α-cristobalite SiO₂(101) with 4.9 single Si-OH groups per nm², reaction O-Hf(NEt2)3* + H2O + H2O → O-Hf(NEt2)2(OH)* + HNEt2 + H2O (co-reactant's ligand exchange; following O-H* + Hf(NEt2)4 → O-Hf(NEt2)3* + HNEt2; the grafted Hf is bonded to one O and one OH of the surface), 1.63 nm² surface cell by ωB97M-V//r2SCAN+rVV10 (remark: not checked against measurements) -> co-adsorption energy of both molecules before reaction (negative if bound) -1.03 eV, reaction energy (from the separated reactants to the separated products, at the best site found) -0.51 eV
Si(111) terminated with one H per outermost Si atom, etch step (*Si)SiHF2 + HF(g) + H2O(g) → *SiH + H2O(g) + SiHF3(g) (HF breaking the last Si-Si back bond, with H2O as the proton's relay), 1.15 nm² surface cell by rev-vdW-DF2//r2SCAN+rVV10 (remark: not checked against measurements) -> co-adsorption energy of both molecules before reaction (negative if bound) -0.76 eV, reaction energy (from the separated reactants to the separated products) -1.30 eV, reaction energy (from the separated reactants to the adsorbed products, before desorption) -1.61 eV, desorption energy of both gaseous products 0.31 eV